First-principles data

At the r2SCAN with HSE06 band edges level, substitutional Si on the B site in tetragonal BH4Na [P4_2/nmc] (in equilibrium with the phases into which the crystal would decompose) shows a formation energy at the VBM for charge state +1 of -2.12 eV, a formation energy at the VBM for charge state 0 of 3.03 eV and a formation energy at the VBM for charge state -1 of 8.18 eV.
At the r2SCAN with HSE06 band edges level, P vacancy in AlSiP3 [Pnma] (site 8d at 0.11 0.06 0.61, in the growth that favours it most) shows a defect formation energy at mid-gap of 2.24 eV.
According to r2SCAN, a random solid solution of Cu2ZnGe0.25Sn0.75S4 [I-42m] has an atomic volume of 19.5 Å^3/atom.
According to HSE06, substitutional In on the Cd site in tetragonal cadmium zinc telluride (CdZnTe2) [I-42d] has a donor level (+/0) above Ev of 1.86 eV and a donor level (+/0) below Ec of 0.01 eV.
At the HSE06 level, substitutional Sn on the In site in tetragonal Ag2BInS4 [I-4] (remark: further charges may be stable) shows a transition level (+/−) above Ev of 1.54 eV and a transition level (+/−) below Ec of 0.61 eV.
According to HSE06, a Li interstitial in rutile O2Ti (remark: further charges may be stable) has a free-to-bound emission linewidth at room temperature (hole capture in charge state 0) of 0.66 eV.
According to r2SCAN with HSE06 band edges, substitutional Mg on the Ca site in anhydrite (CaO4S) [Cmcm] has a zero-phonon line energy E_ZPL for capture of an electron by the defect with charge +1 of 7.05 eV, a Franck–Condon shift for electron capture at charge +1 of 1.30 eV, an average phonon energy for electron capture in charge state +1 of 86 meV, a Huang–Rhys factor S (lower bound, electron capture, q = +1) of 15.2, a classical ΔEb for nonradiative electron capture at charge +1 of 6.35 eV and an Eem (radiative e⁻ capture, initial charge +1) of 5.75 eV.
At the r2SCAN level, a neutral vacancy on the Mo sublattice in monoclinic intermetallic Mo3Al8 [C2/m] (site 2a at 0 0 0, Mo-rich) shows an unrelaxed defect formation energy of 2.54 eV and a variation of the total magnetic moment of 0.0 μB.
According to r2SCAN+rVV10, tetragonal AsIn2P [I-42d] has a formation enthalpy of -0.35 eV per atom.
According to r2SCAN, Ga interstitial migration in rhombohedral AlLaO3 [R-3c] (triply positive) has a migration energy barrier along the [1 2 -1] direction of 0.52 eV and an upper-bound estimate of the three-dimensional migration energy barrier of 0.61 eV.
According to r2SCAN+rVV10, orthorhombic AgHS [Aem2] has a formation enthalpy of -0.12 eV per atom.
According to r2SCAN, the (100) face of cubic intermetallic TbCu4Au [F-43m] (Tb termination above 2 Cu) has a work function Φ of 2.71 eV.
According to r2SCAN+rVV10 with HSE06 band edges, a vacancy on the Mg sublattice in orthorhombic Cd2MgSSe2 [Cmc2_1] (in the growth that favours it most) has a formation energy at the VBM for charge state +4 of 1.38 eV, a formation energy at the VBM for charge state +3 of 1.00 eV, a formation energy at the VBM for charge state +2 of 0.81 eV, a formation energy at the VBM for charge state +1 of 1.79 eV, a formation energy at the VBM for charge state 0 of 2.23 eV and a formation energy at the VBM for charge state -1 of 2.95 eV.
According to HSE06, a Mg–Mg defect pair (Mg_Al–Mg_Al) in theta-Al2O3 [C2/m] (remark: shallow levels aren't counted) has an upper limit of the stable charge-state range of 1 e and a most negative thermodynamically stable charge state of -2 e.
According to HSE06, the (10-1) face of monoclinic barium antimonide (Ba2Sb3) [P2_1/c] (Sb termination above 4 Sb, from the bulk band edges) has an electron affinity (EA) of 3.11 eV.
At the r2SCAN with HSE06 band edges level, substitutional Mg on the Al site in monoclinic AlCuSTe [Cc] (in the growth that favours it most) shows a formation energy at the VBM for charge state 0 of 1.22 eV and a formation energy at the VBM for charge state -1 of 1.29 eV.